First-principles data

According to GGA-PBEsol, NbNO5 [P4/nmm] has a mean atomic volume of 11 Å³ per atom.
According to GGA-PBEsol, cubic B3CTi4 [Pm-3m] has a mean atomic volume of 11 Å³ per atom.
According to CHGNet 0.3.0 (machine-learned potential), MAX-phase InNZr2 (-1% uniaxial strain along [0001]) has a mean atomic volume of 18 Å³ per atom.
At the GGA-PBEsol level, ScGaAl2O6 [P-3m1] (+1.5% uniaxial strain along [0001]) shows a mean atomic volume of 10 Å³ per atom.